Calculated properties

We ran PBEsol on the band of the bend of OH bonded to Hf and Si (mixed with the torsion of OH bonded to Si; the lower in wavenumber of 2 such; one mode per cell) at the reacting site before the step O-H* + (O)2HfCl2* → (O)3HfCl* + HCl (earlier: HfCl4 binds at O-H and loses Cl as HCl, then the grafted group loses Cl as HCl to another O-H) on amorphous SiO2 with 4.1 OH per nm² (1.5 nm² cell) (remark: such values missed their lab check in r2SCAN+rVV10; one small patch, and a learned potential made the glass; less sure, as it couples to atoms that were held) and found that its harmonic wavenumber is 536 cm-1.